r²SCAN gives tetragonal CdHg₂Zn₂Se₅ [I-4m2] (-1% biaxial strain in the (001) plane) a frequency of the lowest Γ-point optical mode (negative values denote imaginary frequencies) of 18.92 cm⁻¹.